First-principles data

At the PBEsol level, Zr3Si3N8 (R3) (-3% biaxial strain in the (0001) plane) shows a mean electron mass of 1.27 electron masses.
At the GLLB-SC level, S2 Se3 Te3 Zn8 (#6) (-4.5% biaxial (001) strain at constant perpendicular cell length) shows a mean electron mass of 0.14 electron masses.